First-principles data

With PBEsol, we obtain for L12 PtNi3 (+1.5% strain applied along the [110] axis) a density of 13.14 g/cm³, an average distance from each atom to its closest neighbor of 2.543 Å, a shortest bond length from Ni to its first coordination sphere of 2.543 Å, a longest Ni–neighbour distance in the first coordination sphere of 2.583 Å and a mean lateral strain ε_lat of -0.447 %. Calculations on orthorhombic Mn2CoPt2Cu3 (Amm2) with r2SCAN yield a density of 11.67 g/cm³, an average distance from each atom to its closest neighbor of 2.593 Å, a lattice parameter along the a axis of 3.822 Å, a unit-cell parameter b of 7.375 Å, a lattice constant c of 7.568 Å and an average distance from the Cu site to its 12 nearest neighbors of 2.658 Å. With r2SCAN+rVV10, we obtain for trigonal Mo3S5Te (P3m1) a density of 5.564 g/cm³, an average distance from each atom to its closest neighbor of 2.455 Å, a lattice parameter along the a axis of 3.267 Å, a lattice constant c of 18.59 Å and a mean first-shell distance at the Mo site of 2.418 Å. With PBEsol, we obtain for orthorhombic Nb15Co (Cmmm) a density of 8.857 g/cm³, an average distance from each atom to its closest neighbor of 2.755 Å, a lattice parameter along the a axis of 6.477 Å, a unit-cell parameter b of 9.305 Å, a lattice constant c of 9.036 Å and an average distance from the Nb site to its 8 nearest neighbors of 2.810 Å.